In-Ga-O in the amorphous phase (In:Ga at. ratio 2:1), Ga atom (bonded to 4 O; to 5 O without the defect; 2.47 Å from the defect) at interstitial H (charge -1; as H on metal; nearest metals In at 1.8 Å, Ga at 2.5 Å, Ga at 2.8 Å, Ga at 2.9 Å and Ga at 3.0 Å) / LAK on r²SCAN geometries (remark: such values missed their lab check; a learned potential made the glass; usually not the lowest form at this charge; includes a lasting rearrangement of the glass) / ⁷¹Ga quadrupolar coupling constant C_Q: -16.6 MHz
3C-SiC in F-43m, C on Si's site next to interstitial H, 3C polytype, charge 0, C3v symmetry, atom: the defect's H, with 1 C as neighbours / r²SCAN / single-atom spring constant k_max along the stiffest direction with all other atoms clamped: 28.2 eV/Å² / on-site IFC (intermediate axis, other atoms fixed): 3.12 eV/Å² / on-site force constant along the softest direction (all other atoms fixed): 3.12 eV/Å² / H − D isotopic difference in harmonic zero-point vibrational energy (ZPVE): 81 meV